Simulation summary

crystal; space group; system; theory; remark; result
cubic zirconium(III) nitride; -; Ge replacing Zr (Ge_Zr); PBEsol; not checked against measurements; isotropic principal value of the elastic dipole (positive if it expands the crystal) 2.0 eV
WC (tungsten monocarbide); P-6m2; isolated [0001] wire in vacuum, 0.61 nm in diameter,, longitudinal transport at 300 K, one 8-atom W4C4 unit per period; r2SCAN; "not checked against measurements; partly reconstructed from the ideal cut; magnetic here, unlike the bulk, perhaps spuriously; functionals differ widely on its moments"; "ballistic conductance 3.88 G₀; ballistic conductance per cross-sectional area 1.02 ×10¹⁵ S/m²; ratio to the bulk's ballistic conductance per area 4.61; ratio to the bulk's conductivity (at the same constant relaxation time) 7.96; share of the ballistic conductance in the majority spin channel 64 %"
a-InGaO (In:Ga = 1:5); -; "O atom (bonded to 1 In and 2 Ga; 2.70 Å from the defect) at interstitial H (charge -1; as a hydroxyl; nearest metals Ga at 2.6 Å, Ga at 2.6 Å, Ga at 2.7 Å, Ga at 2.8 Å and Ga at 2.8 Å)"; r2SCAN; "not checked against measurements; a learned potential made the glass; metals trap two of the electrons, and in HSE06 such forms are almost never as stable as charge +1; includes a lasting rearrangement of the glass; without the cell's charged background, about 0.2 eV higher per unit of positive charge; with the core hole its sign may differ"; "initial-state O 1s binding-energy shift (relative to its element's mean in the defect-free film) 0.00 eV; initial-state O 1s binding-energy shift (relative to the same atom without the defect) -0.32 eV"
the reaction MoH2Cp2* → MoH2(Cp)* + (Cp)* on Si-terminated hexagonal MoSi2(10-11); -; -; rev-vdW-DF2; this method puts whole depositions too far uphill; reaction energy (each species adsorbed separately) -1.62 eV